r2SCAN on r2SCAN+rVV10 geometries predicts that the adsorbed product of the step N-H* + Zr(NMe2)4 → N-Zr(NMe2)3* + HNMe2 on (0001) surface of β-Si3N4 with NH2 and NH coverages of 6.0 and 6.0 nm⁻² (surface coverage 0.67 nm⁻²) (remark: the product may have lower forms) has an adsorbate-induced VL shift vs. the surface before adsorption of 0.60 eV.
transition-state theory on r2SCAN+rVV10 predicts that the reaction MoCl5 → MoCl4* + Cl* at a full inhibitor layer of butanethiol (bound by BuSH + OH* → C4H9S* + H2O; 4.1 per nm²) on amorphous WO3 with 4.1 OH per nm² (a model of tungsten's native oxide) (1.46 nm² cell, gas at 10 Pa) (remark: not checked against measurements; from a constrained structure, not a true saddle; one patch of a glass that a learned potential made; the product can fall back, so it assumes a further step that takes 1 s; with estimated vibrations) has a log10 of net reaction events per site per second at 250 °C, disregarding competing reactions of -6.3, a log10 of net reaction events per site per second at 400 °C, disregarding competing reactions of -7.9 and a log10 of net reaction events per site per second at 550 °C, disregarding competing reactions of -8.9.
r2SCAN gives a free-standing [110] NW (diameter 0.77 nm) of TaP in I4_1md (14 atoms per unit cell, composition Ta7P7) a broken-bond fraction of the ideal bulk-truncated structure (bulk bonds ≤ 3.03 Å) of 29 % and a fraction of atoms with CN < CN_bulk in the ideal bulk-truncated structure of 86 %.
ωB97M(2) with measured sublimation enthalpies and rev-vdW-DF2's formation energy of the solid gives the reaction RhH(PF3)4(g) + SiH3CH3(g) → RhSi(s) + 4 PF3(g) + 3/2 H2(g) + CH4(g) (remark: the same calculation in ωB97M-V missed its lab check) a ΔH_rxn(298 K) of 0.14 eV.